Calculated properties

compound, system, functional, workfunction [eV]
thallium phosphide, 2D form, PBEsol, 5.34